Compound	Symmetry	Functional	Remark	Result
Hf2Sn3S4Se6	P3m1	r²SCAN+D3(BJ)	-	direction-averaged hole mass mh (harmonic mean) 0.296 m_e
LuSb2O4Cl	P4/mmm, tetragonal	PBEsol	-	direction-averaged hole mass mh (harmonic mean) 0.742 m_e; polycrystalline shear modulus in the Voigt-Reuss-Hill approximation 49.18 GPa; Young's modulus E in the Hill approximation 124.7 GPa; single-crystal elastic constant C11 199.8 GPa; single-crystal elastic constant C12 114.0 GPa
ordered Mg0.25Zn0.25Hg0.5S	I-42m, tetragonal	PBEsol	-	direction-averaged hole mass mh (harmonic mean) 0.258 m_e; polycrystalline shear modulus in the Voigt-Reuss-Hill approximation 19.40 GPa; Young's modulus E in the Hill approximation 52.82 GPa; single-crystal elastic constant C11 80.09 GPa; single-crystal elastic constant C12 56.71 GPa
LaPdSb	F-43m	WC	-	direction-averaged hole mass mh (harmonic mean) 0.177 m_e
Li2AgIrCl6	P-3m1	LDA	-	direction-averaged hole mass mh (harmonic mean) 2.125 m_e
ordered SrTe0.25Se0.75	Pmmm, orthorhombic	r2SCAN	-	direction-averaged hole mass mh (harmonic mean) 0.464 m_e
BaCuAgO2	C2/c, monoclinic	r2SCAN	-	direction-averaged hole mass mh (harmonic mean) 0.967 m_e; highest Gamma-point phonon wavenumber of the calculated cell 615.5 cm⁻¹; ΔE_mix vs. I41/amd BaCu2O2 and I41/amd BaAg2O2 -11.55 meV atom⁻¹
ZnAl2SnN4	Pm, monoclinic	r2SCAN	-	direction-averaged hole mass mh (harmonic mean) 0.605 m_e
GaPOTeSe2	P1, triclinic	PBEsol	-	direction-averaged hole mass mh (harmonic mean) 0.853 m_e; polycrystalline shear modulus in the Voigt-Reuss-Hill approximation 14.49 GPa; Young's modulus E in the Hill approximation 35.42 GPa; Poisson's ratio (Voigt–Reuss–Hill average) 0.222; longitudinal wave speed cL in a polycrystal 3.001 km/s
InGa3Al3P7	R3m	LDA	-	direction-averaged hole mass mh (harmonic mean) 0.316 m_e
MgGa2Se4 (magnesium gallium selenide)	Fd-3m, cubic	TASK	doubtful	direction-averaged hole mass mh (harmonic mean) 0.674 m_e
CdHfN2	R-3m, rhombohedral	LDA	doubtful	direction-averaged hole mass mh (harmonic mean) 0.585 m_e
Ca6SeTe5	C2/m, monoclinic	r²SCAN+D3(BJ)-ATM	-	direction-averaged hole mass mh (harmonic mean) 0.360 m_e
ordered MgBiAs0.5P0.5	C2, monoclinic	PBEsol	doubtful: the gap is so narrow that the bands may be inverted	direction-averaged hole mass mh (harmonic mean) 0.094 m_e
ordered AlP0.875As0.125	F-43m, cubic	PBEsol	-	direction-averaged hole mass mh (harmonic mean) 0.324 m_e; polycrystalline shear modulus in the Voigt-Reuss-Hill approximation 44.91 GPa; Young's modulus E in the Hill approximation 114.5 GPa; single-crystal elastic constant C11 125.4 GPa; single-crystal elastic constant C12 64.75 GPa
MgScInS4	Imma, orthorhombic	r2SCAN	-	direction-averaged hole mass mh (harmonic mean) 0.485 m_e
CsNa2BN2	I4/mmm, tetragonal	SCAN	-	direction-averaged hole mass mh (harmonic mean) 3.028 m_e
ordered In0.5Al0.25Ga0.25Te	Cm, monoclinic	MS0	-	direction-averaged hole mass mh (harmonic mean) 0.438 m_e
GaAlNAs	Cc, monoclinic	r2SCAN	doubtful	direction-averaged hole mass mh (harmonic mean) 1.174 m_e
ZrSn2S3Se3	P3m1, trigonal	r²SCAN+D3(BJ)	-	direction-averaged hole mass mh (harmonic mean) 0.572 m_e
SrCaSi	F-43m, cubic	GLLB-SC	doubtful	direction-averaged hole mass mh (harmonic mean) 0.718 m_e
LaPtBiO6	P312, trigonal	LDA	doubtful	direction-averaged hole mass mh (harmonic mean) 1.833 m_e
InSbSSe2	P3m1, trigonal	r²SCAN+D3(BJ)	-	direction-averaged hole mass mh (harmonic mean) 0.527 m_e
SrMg5P4	P-3m1, trigonal	SG4	-	direction-averaged hole mass mh (harmonic mean) 0.297 m_e; polycrystalline shear modulus in the Voigt-Reuss-Hill approximation 35.56 GPa; Young's modulus E in the Hill approximation 89.50 GPa; single-crystal elastic constant C11 112.4 GPa; single-crystal elastic constant C12 49.92 GPa